Calculated properties

## pyrite-type palladium pernitride
HSE06 results
remark: doubtful: the k-points may have missed a band edge, or a crossing of bands
theoretical largest Eg near the Fermi energy: 0.731 eV
theoretical HOMO-LUMO energy gap ΔEHL: 0.731 eV

## RuW4V5, (101)-cut slab, thickness ≈ 9 Å, indexed as {510} in the underlying cubic cell
MS-PBEl results
workfunction: 3.74 eV

## alpha-titanium(III) oxide, substitutional lithium on the titanium site, 1-in-16 replacement
r2SCAN results
lattice parameter a: 5.067 Å
c-axis length: 13.80 Å
average distance from the impurity site to the 6 nearest atoms: 2.122 Å
ΔV_atom/V_atom: -0.873 %

## RuBa2O2Se2 (C2/m, No. 12), substitutional arsenic on the selenium site, 12.5% As-doped
PBEsol results
total magnetization of the cell: 7 μ_B
largest on-site spin moment: 1.106 μ_B

## RuCo6 (R-3)
r2SCAN+rVV10 results
remark: doubtful: it includes the strain energy of another functional's geometry
ΔEf: 0.06 eV/atom

## Zr5C2N3 (I4/mmm)
HSE06 results
density of states within about 0.2 eV of the Fermi energy: 0.220 states/eV per atom

## HgCd5MgTe7 (P1, No. 1), substitutional arsenic on the tellurium site (site 5 of 7), 1-in-14 replacement
HSE06 results
theoretical largest Eg near the Fermi energy: 1.307 eV
theoretical HOMO-LUMO energy gap ΔEHL: 0.000 eV

## GaMnLa2O6 (R-3, No. 148)
PBEsol+U results
density of states within about 0.4 eV of the Fermi energy: 0.164 states/eV per atom
near-EF spin polarization: 100 %
largest on-site spin moment: 3.951 μ_B

## RuNiBaGe2(100) surface (I-4m2, No. 119), 8.1 Å thick film
r2SCAN results
surface energy: 1.14 J/m2

## Li2NaAsO4(110) surface (Pmn21, No. 31), 8.4 Å thick film
r2SCAN results
conduction band minimum below the vacuum level: 0.95 eV

## In3Se2S (C2/m, No. 12)
rVV10 results
theoretical largest Eg near the Fermi energy: 0.758 eV
theoretical HOMO-LUMO energy gap ΔEHL: 0.758 eV

## Zr2TiSnTe8 (P2/m), I substituting for Te (next to 1 Sn, 1 Ti and 1 Zr), 1 in 16
TM results
density of states within about 0.4 eV of the Fermi energy: 0.393 states/eV per atom